Simulation summary

Task: estimate the r²SCAN result for DyBiO3 [R3c] (carriers: electrons, per-atom: 0.02).
Answer: superconducting temperature with 0.02 electrons per atom in r2SCAN 2.5 K, superconducting temperature by anisotropic theory with 0.02 electrons per atom in r2SCAN 2.3 K, electron-phonon coupling λ with 0.02 electrons per atom in r2SCAN 0.57 and logarithmic mean energy of the phonons that couple with 0.02 electrons per atom in r2SCAN 14.0 meV

Task: estimate the r²SCAN result for Ru₂OsAl₆ [C222] (carriers: electrons, per-atom: 0.02).
Answer: superconducting temperature with 0.02 electrons per atom in r2SCAN 0.0 K, superconducting temperature by anisotropic theory with 0.02 electrons per atom in r2SCAN 0.0 K, electron-phonon coupling λ with 0.02 electrons per atom in r2SCAN 0.20 and logarithmic mean energy of the phonons that couple with 0.02 electrons per atom in r2SCAN 27.6 meV